Calculated properties

We ran DFT-r2SCAN on In_Ga at the Ga core of the Lomer edge dislocation in Ga1 P1 (space group F$\bar{4}$3m, no. 216) (Burgers vector 1/2⟨110⟩, line along ⟨110⟩, glide plane (001), core structure: 5/7 ring, one defect per 15.4 Å of line) (remark: the crystal between the cell's cores is strongly sheared) and found that its distance from In to its nearest atom (in the bulk, charge 0) is 2.50 Å, its Löwdin charge of In (in the bulk, charge 0) is 0.32 e and its relaxation volume (in the bulk, charge 0) is 10.0 Å³.
When In on Zn's site at the Se core of the 30° Shockley partial in ZnSe (space group F-43m) (Burgers vector 1/6⟨112⟩, line along ⟨110⟩, glide plane (111), lowest core structure found, one defect per 16.0 Å of line) is calculated with DFT-r2SCAN, the distance from In to its nearest atom (at the core, charge +1) is 2.54 Å, the Löwdin charge of In (at the core, charge +1) is 0.41 e, the distance of its best site from the core's centre (charge +1) is 0.5 Å and the excess Voronoi volume of its best site in the clean core (charge +1) is -2.2 %.